DFT results

Task: estimate the LDA result for a (0001) film of Ru2IrO6 (about 8 Å thick ({111} on the underlying cubic axes)).
Answer: work function 5.64 eV

Task: estimate the r²SCAN result for a 2D slab of Si2Te3 in P-31m (1 ML) (remark: doubtful).
Answer: work function 4.75 eV

Task: estimate the r²SCAN result for the Mg4CuIn (100) surface in C2/c (7.6 Å thick).
Answer: work function 3.54 eV

Task: estimate the r²SCAN+SOC result for the Hf5MoN6 (10-10) surface in P-62m (4.6 Å thick).
Answer: work function 3.85 eV

Task: estimate the PBEsol+SOC result for a (110) surface slab of TiFe2Rh (approx. thickness 8 Å, Os instead of the outermost Fe).
Answer: work function 4.55 eV

Task: estimate the HSE06 result for the TaNb2W2Mo (010) surface in Amm2 (9.0 Å thick).
Answer: work function 4.76 eV

Q: What does N12-SX give for the BaSrPdGa (11-20) surface in R3m (6.7 Å thick)?
A: The work function is 2.44 eV.

Q: What does PBEsol give for the Sr4SnP (101) surface in P4/mmm (17.4 Å thick)?
A: The work function is 2.04 eV.

Task: estimate the PBEsol result for the (001) surface of ZrGa2Al3 in C2/c (7.8 Å film).
Answer: work function 4.17 eV

Task: estimate the HSE06 result for the Au2Al (001) surface in Pnma (17.7 Å thick).
Answer: work function 4.92 eV

Task: estimate the WC result for the RuRh3 (100) surface in I4/mmm (3.8 Å thick).
Answer: work function 5.12 eV

Q: What does r²SCAN give for the Sc4Rh2NiGa (10-10) surface in R-3m (3.9 Å thick)?
A: The work function is 3.20 eV.